Cu6SeS2 (space group Fd-3m) by DFT (r2SCAN) -> volume 15.3 A^3/atom
Y3Ru2ZnN (space group Fd-3m) by DFT (r2SCAN) -> volume 17.9 A^3/atom
BaCeTiN3 (space group P21/c) by DFT (r2SCAN) -> volume 17.4 A^3/atom
GaBP2 (space group I-42d) by r2SCAN+rVV10 -> volume 15.4 A^3/atom
Sr2InO3Cl (space group P-421m) by r2SCAN+rVV10 -> volume 17.3 A^3/atom
NaC6Sb3 (space group P-3m1) by DFT (r2SCAN) -> volume 17.5 A^3/atom
Ba8Lu3HfTa4O24 (space group Pm-3m) by DFT (r2SCAN) -> volume 14.6 A^3/atom
Pb2MgZn7Sn2O8 (space group P1) by r2SCAN+rVV10 -> volume 15.3 A^3/atom
CaMg2Mn2(CN2)5 (space group C2/m) by r2SCAN+rVV10 -> volume 11.5 A^3/atom
CuAl2Cr3S8 (space group R3m) by DFT (r2SCAN) -> volume 17.5 A^3/atom
Sr18Zn34Al3P35 (space group P3m1) by LAK -> volume 21.4 A^3/atom
CdTe2 (space group Pnnm) by r2SCAN+rVV10 -> volume 31.7 A^3/atom